First-principles data

Crystal  Symmetry  Functional  Result
Fe<sub>3</sub>Co<sub>3</sub>Ni<sub>2</sub>Pd  #157  GGA-PBEsol  crystallographic density D<sub>x</sub> 9.342 g/cm3; mean nearest-neighbour distance 2.475 Å; lattice parameter a 4.339 Å; unit-cell edge length c 6.193 Å; mean Pd–neighbor distance (12 nearest neighbors) 2.528 Å; mean Ni–neighbor distance (12 nearest neighbors) 2.517 Å
HfWO5  Cc  LDA  crystallographic density D<sub>x</sub> 8.886 g/cm3; mean nearest-neighbour distance 1.855 Å; lattice parameter a 12.98 Å; unit-cell edge length b 4.806 Å; unit-cell edge length c 5.523 Å; interaxial angle β in the conventional cell 106.3 deg
Nb<sub>2</sub>WCo<sub>9</sub>  #160  GGA-PBEsol  crystallographic density D<sub>x</sub> 10.96 g/cm3; mean nearest-neighbour distance 2.450 Å; lattice parameter a 5.066 Å; unit-cell edge length c 18.41 Å; mean Nb–neighbor distance (12 nearest neighbors) 2.544 Å
SrMgSnZrO<sub>6</sub>  #82  r²SCAN  crystallographic density D<sub>x</sub> 5.463 g/cm3; mean nearest-neighbour distance 2.127 Å; lattice parameter a 5.604 Å; unit-cell edge length c 8.090 Å; mean Sr–neighbor distance (8 nearest neighbors) 2.733 Å; mean Mg–neighbor distance (8 nearest neighbors) 2.515 Å
ordered Al<sub>0.25</sub>In<sub>0.75</sub>  #139  GGA-PBEsol  crystallographic density D<sub>x</sub> 6.561 g/cm3; mean In–neighbor distance (12 nearest neighbors) 3.226 Å; mean Al–neighbor distance (12 nearest neighbors) 3.226 Å
Cu3VSe2S2  Cmm2  GGA-PBEsol  crystallographic density D<sub>x</sub> 4.844 g/cm3; mean nearest-neighbour distance 2.259 Å; lattice parameter a 7.519 Å; unit-cell edge length b 7.809 Å; unit-cell edge length c 5.414 Å; mean Se–neighbor distance (4 nearest neighbors) 2.381 Å
GaB<sub>3</sub>As<sub>4</sub>  #215  GGA-PBEsol  crystallographic density D<sub>x</sub> 5.305 g/cm3; mean nearest-neighbour distance 2.150 Å; lattice parameter a 5.010 Å; mean B–neighbor distance (4 nearest neighbors) 2.127 Å
ordered Si<sub>1.5</sub>Ge<sub>1.5</sub>N<sub>4</sub>  #6  GGA-PBEsol  crystallographic density D<sub>x</sub> 4.313 g/cm3; mean nearest-neighbour distance 1.762 Å; lattice parameter a 7.815 Å; unit-cell edge length b 2.994 Å; unit-cell edge length c 7.846 Å; interaxial angle β in the conventional cell 119.7 deg
Sn4S5Te2Se  Cm  GGA-PBEsol  crystallographic density D<sub>x</sub> 5.185 g/cm3; mean nearest-neighbour distance 2.650 Å; lattice parameter a 12.71 Å; unit-cell edge length b 7.840 Å; unit-cell edge length c 7.420 Å; interaxial angle β in the conventional cell 122.9 deg
Na<sub>3</sub>Ta<sub>2</sub>NbO<sub>9</sub>  #164  GGA-PBE  crystallographic density D<sub>x</sub> 5.871 g/cm3; mean nearest-neighbour distance 2.152 Å; lattice parameter a 5.626 Å; unit-cell edge length c 6.890 Å; mean Ta–neighbor distance (6 nearest neighbors) 1.990 Å; mean Nb–neighbor distance (6 nearest neighbors) 1.987 Å
Ta2AsP  Pc  GGA-PBE  crystallographic density D<sub>x</sub> 11.61 g/cm3; mean nearest-neighbour distance 2.561 Å; lattice parameter a 4.813 Å; unit-cell edge length b 4.812 Å; unit-cell edge length c 6.260 Å; interaxial angle β in the conventional cell 112.6 deg
La<sub>3</sub>YAl<sub>4</sub>O<sub>12</sub>  #229  GGA-PBE  crystallographic density D<sub>x</sub> 6.152 g/cm3; mean nearest-neighbour distance 2.050 Å; lattice parameter a 7.576 Å; mean La–neighbor distance (12 nearest neighbors) 2.687 Å; mean Y–neighbor distance (12 nearest neighbors) 2.654 Å